First-principles data

formula & space group & method & remark & formation energy referenced to the Cmmm phases of Y$_{4}$BiTe$_{3}$ and Y$_{4}$BiS$_{3}$ [meV/atom] \\
\hline
orthorhombic Y$_{4}$BiTe$_{2}$S & Imma & r²SCAN & doubtful: the cell and its end members may not have kept one structure & 84.50 \\